Calculated properties

At the PET-MAD-S 1.6 (machine-learned potential) level, PdInSn in P4_2/mmc, no. 131 (remark: without LO-TO splitting) shows a highest Γ-point phonon frequency of 172 cm-1.
At the r²SCAN+D3(BJ) level, SnSiSSe3 in P3m1, no. 156 (at the lattice parameters of SnGeSSe3) (remark: without LO-TO splitting) shows a highest Γ-point phonon frequency of 432 cm-1.
At the r2SCAN level, YMoN3 in Pmc21 (remark: without LO-TO splitting) shows a highest Γ-point phonon frequency of 928 cm-1.
According to r2SCAN, ordered In0.4Al0.6As in I-4m2, no. 119 (remark: without LO-TO splitting) has a highest Γ-point phonon frequency of 375 cm-1.
According to r2SCAN, HfW in Fd-3m, no. 227 (remark: without LO-TO splitting) has a highest Γ-point phonon frequency of 163 cm-1.
According to PBEsol, PtNiGe2Si2 in R-3m (+1.2% uniaxial strain along [0001]) (remark: without LO-TO splitting) has a highest Γ-point phonon frequency of 295 cm-1.
According to rev-vdW-DF2, NbRu2Al in Fm-3m (+1.5% biaxial strain in the (001) plane, other dimensions held) (remark: without LO-TO splitting) has a highest Γ-point phonon frequency of 290 cm-1.
At the PBEsol level, K3TaSeTe3 in R3m, no. 160 (+2.4% uniaxial strain parallel to [1-100]) (remark: without LO-TO splitting) shows a highest Γ-point phonon frequency of 278 cm-1.
At the r2SCAN level, ordered Sn0.25Ge0.625Si0.125 in P3m1, no. 156 (-3% uniaxial strain parallel to [0001]) (remark: without LO-TO splitting) shows a highest Γ-point phonon frequency of 394 cm-1.
According to HSE06, Cu4ZnAl in C2/m (remark: without LO-TO splitting) has a highest Γ-point phonon frequency of 301 cm-1.
At the HSE06 level, Co2N in Pnnm (+0.8% biaxial strain in the (001) plane) (remark: without LO-TO splitting) shows a highest Γ-point phonon frequency of 639 cm-1.
At the PBEsol level, copper(I) tetracyanoborate in P-43m, no. 215 (-4.5% [001] uniaxial strain, lateral dimensions fixed) (remark: without LO-TO splitting) shows a highest Γ-point phonon frequency of 2305 cm-1.